First-principles data

Q: What does GGA-PBEsol give for orthorhombic CuKS (Cmcm)?
A: The formation energy is -0.7 eV per atom.

Task: estimate the BLYP result for trigonal HfLaO₆Sb (P312).
Answer: formation energy -2.7 eV per atom

Q: What does mBEEF give for trigonal La₉Rh₂Sn₃ (P3̄m1) (remark: doubtful: it includes the strain energy of another functional's geometry)?
A: The formation energy is -0.6 eV per atom.

Task: estimate the DFT-LDA result for δ-WN (P-6m2) (remark: doubtful: it includes the strain energy of another functional's geometry).
Answer: formation energy -0.5 eV per atom
Experiment gives it a formation enthalpy of -24.5 kJ/mol, or -0.127 eV/atom (δ, WC-type, 298 K).

Q: What does r2SCAN+D3(BJ) give for trigonal Cd₅PbS₃Se₃ (P3m1)?
A: The formation energy is -0.7 eV per atom.

Task: estimate the PET-OMat-S (machine-learned potential) result for SrLi2Se2 (C2/c).
Answer: formation energy -1.5 eV per atom

Task: estimate the HSE06 hybrid DFT result for orthorhombic CoGe₂RuTi₂ (Pmc2₁).
Answer: formation energy -0.6 eV per atom

Task: estimate the RPA@r2SCAN result for cubic InSr (Pm3̄m).
Answer: formation energy -0.4 eV per atom

Q: What does HSE06 hybrid DFT give for trigonal Hf₂S₈TaV (P3m1) (remark: doubtful: it includes the strain energy of another functional's geometry)?
A: The formation energy is -1.4 eV per atom.

Q: What does GGA-PBEsol give for monoclinic Ba₃Ga₄Pb₂ (C2/m)?
A: The formation energy is -0.5 eV per atom.

Task: estimate the rev-vdW-DF2 result for hexagonal MgSe₂ (P6₃/mmc) (remark: doubtful: the cell's symmetry or starting geometry may have kept it from a lower structure).
Answer: formation energy -0.4 eV per atom

Task: estimate the SevenNet-l3i5 (machine-learned potential) result for tetragonal F₂I₄PbTl₂ (I4/mmm).
Answer: formation energy -1.0 eV per atom

Q: What does MACE-MPA-0 (machine-learned potential) give for monoclinic PtSnTe₆V (Cm)?
A: The formation energy is -0.3 eV per atom.

Q: What does DFT-LDA give for trigonal AlCMoTi (P3̄m1)?
A: The formation energy is -0.5 eV per atom.

Task: estimate the DFT-LDA result for trigonal SSe₅Sn₂V (P3m1) (remark: doubtful: it includes the strain energy of another functional's geometry).
Answer: formation energy -0.4 eV per atom

Task: estimate the SevenNet-0 (machine-learned potential) result for CaSe2 (Pna21).
Answer: formation energy -1.3 eV per atom

Task: estimate the r2SCAN meta-GGA result for tetragonal Co₉FeZn₂ (P4/mmm) (remark: doubtful: it includes the strain energy of another functional's geometry).
Answer: formation energy 0.0 eV per atom

Task: estimate the GGA-PBEsol result for monoclinic ordered Cd₀.₆Zn₀.₄Te (Cm).
Answer: formation energy -0.4 eV per atom

Task: estimate the MACE-MPA-0 (machine-learned potential) result for orthorhombic Ag₂HfRb₂S₄ (C222).
Answer: formation energy -1.0 eV per atom

Q: What does r2SCAN meta-GGA give for rhombohedral Ca₂Pt₃Rh (R3̄m)?
A: The formation energy is -0.9 eV per atom.

Task: estimate the GGA-PBEsol result for orthorhombic Cu₂I₄Mn (Fmm2).
Answer: formation energy -0.4 eV per atom

Task: estimate the MS-B86bl result for rhombohedral NOZr₃ (R3̄) (remark: doubtful: it includes the strain energy of another functional's geometry).
Answer: formation energy -1.7 eV per atom

Task: estimate the HSE06 hybrid DFT result for tetragonal CInNi₂Ru (P4/mmm).
Answer: formation energy -0.1 eV per atom

Q: What does r2SCAN meta-GGA give for orthorhombic Co₃InY₃ (Cmcm)?
A: The formation energy is -0.2 eV per atom.

Task: estimate the DFT-LDA result for CdClI (C2/m) (remark: doubtful: it includes the strain energy of another functional's geometry).
Answer: formation energy -1.0 eV per atom

Task: estimate the rSCAN result for Sn2As2Te5 (P-3m1) (remark: doubtful: it includes the strain energy of another functional's geometry).
Answer: formation energy -0.1 eV per atom

Q: What does HSE06 hybrid DFT give for VRhPtPd (P4mm)?
A: The formation energy is -0.4 eV per atom.

Q: What does r2SCAN meta-GGA give for orthorhombic B₄TaV (Pmma)?
A: The formation energy is -0.7 eV per atom.

Task: estimate the GGA-PBEsol result for tetragonal AlCo₂GaMn₂Ti₂ (P4̄m2).
Answer: formation energy -0.4 eV per atom

Q: What does SCAN give for rhombohedral CaGeO₆P₂ (R3̄) (remark: doubtful: it includes the strain energy of another functional's geometry)?
A: The formation energy is -2.0 eV per atom.

Task: estimate the WC result for trigonal CHf₂N₃Zr₂ (P3m1) (remark: doubtful: it includes the strain energy of another functional's geometry).
Answer: formation energy -1.6 eV per atom

Q: What does MACE-MPA-0 (machine-learned potential) give for tetragonal Co₄FeMn₃ (I4/mmm)?
A: The formation energy is 0.0 eV per atom.